Simulation summary

We ran HSE06 on Au incorporated on the Al sublattice in ordered In0.125Al0.875N (space group #8) (an ordered alloy, on the 4b site with 4 N neighbours at a mean 1.90 Å) and found that its d_min(Au–N), q = +1 is 2.03 Å, its Au displacement from the ideal lattice site, charge state +1 is 0.32 Å, its d_min(Au–N), q = 0 is 2.08 Å, its Au displacement from the ideal lattice site, charge state 0 is 0.21 Å, its d_min(Au–N), q = -1 is 2.14 Å and its Au displacement from the ideal lattice site, charge state -1 is 0.14 Å.